Simulation summary

polar orthorhombic (Pca21) HfO2 with Ce on 12.5% of the cation sites, (111) film at +2% biaxial strain, one quasi-random Hf28Ce4O64 cell, single domain, axis 1 the long one and 3 along the polarization as counted from fluorite by r2SCAN (remark: not checked against measurements) → piezoelectric constant d33,f of a clamped film (along its normal) -1.85 pm/V
gaseous Ir(acac), name: (acetylacetonato)iridium by r2SCAN-D4//ωB97X-D3(BJ) (remark: not checked against measurements; a ground state's spin is unsure; an electronic state is unsure; not a one-electron transition, so may not be a spectrum's first strong band) → anion vertical detachment energy 1.54 eV